At the PBEsol level, Mg2CrSeO8 (Amm2) (on the lattice of Mg2CrWO8) shows a mean nearest-neighbour distance of 1.723 Å and a ⟨d⟩ from the Se site to its 4 NNs of 1.671 Å.
At the PBEsol level, a two-dimensional structure of CuSnO2 (-0.75% biaxial strain in its plane) shows a mean nearest-neighbour distance of 1.990 Å, a thickness excluding van der Waals radii of 1.560 Å, a shortest Cu–neighbor distance in the first coordination shell of 1.910 Å and a largest Cu–ligand distance in the first coordination shell of 1.910 Å.